Simulation summary

compound, space group, theory, density of electronic states at ε_F [per eV per atom]
CsNiSe3U, "Cmcm, orthorhombic", r2SCAN+rVV10, 0.32